{"formula": "silicon (100)-(2×1) surface with one NH2 group and one hydrogen atom per dimer and the groups lined up on one side of the row", "case": "band of the umbrella of CH3 bonded to Si (3 modes per cell) at the reacting site after the step N-H* + SiMe3(NMe2) → N-SiMe3* + HNMe2, in-plane cell area of 1.2 nm²", "xc": "rev-vdW-DF2", "remark": "the product may have lower forms", "harmonic vibrational frequency (intensity-weighted average) [1/cm]": 1231}
{"formula": "OH-terminated α-cristobalite SiO2(101) with 4.9 single Si-OH groups per nm²", "case": "band of the Si-I stretch of I bonded to Si (mixed with the skeletal bend at SiH2 bonded to I and O; one mode per cell) at the reacting site after the step O-H* + SiH2I2 → O-SiH2I* + HI, in-plane cell area of 1.6 nm²", "xc": "r²SCAN+rVV10", "remark": "such values missed their lab check in r2SCAN+rVV10; the product may have lower forms; less sure, as it couples to atoms that were held", "harmonic frequency [1/cm]": 355, "harmonic frequency with H replaced by D [1/cm]": 345}